First-principles data

Within r2SCAN+rVV10, Mg4SbTe2I (space group I-42m) is found to have a density of 3.63 g/cm³, an energy above competing phases of 78 meV/atom and a cohesive energy of 2.89 eV/atom.

The (331) surface of Ta2RuOs (space group Fm-3m) was studied in r2SCAN+rVV10, where its surface energy equals 2.72 J/m2.

Within r2SCANh, Ca24PdSn3O30(O2) (space group P4mm) is found to have a magnetic moment of 0.00 μB/atom.

Within an estimate of Ce³⁺'s light (r2SCAN+U ΔSCF and a learned potential's force constants, scaled to measurement), Ca2BN2H (space group Pnma) is found to have an estimated energy of Ce³⁺'s 5d-4f emission of 1.76 eV.

Sc6TaTe7I7 (space group R32) was studied in r2SCAN+D4, where its density equals 5.04 g/cm³ and its energy above competing phases equals 113 meV/atom.

Within r2SCAN+rVV10, Na2HfTe3 (space group C2/c) is found to have a bulk modulus of 32 GPa.

Within HSE06, TlAgV2O4(PO4)2 (space group P-1) is found to have a volume of 14.8 Å³/atom.

MgSnS2 (space group R-3m) was studied in HSE06, where its calculated least direct gap equals 1.43 eV.

Within r2SCAN, LiGdMgN2 (space group P2/m) is found to have a density of 5.78 g/cm³, an energy above competing phases of 58 meV/atom and a cohesive energy of 4.50 eV/atom.

Cs2RuRh3Sb4 (space group C222) was studied in r2SCAN+rVV10, where its formation energy equals -0.51 eV/atom.

CuBeGePN4 (space group I-4) was studied in r2SCAN, where its density equals 5.15 g/cm³, its energy above competing phases equals 84 meV/atom and its cohesive energy equals 4.77 eV/atom.

Within the study of a defect (r2SCAN, against HSE06's band edges), the N(O) defect in magnesium oxalate (MgC2O4) (space group P2_1/c) is found to have a defect's formation energy in mid-gap, under the growth that favours it of 3.26 eV.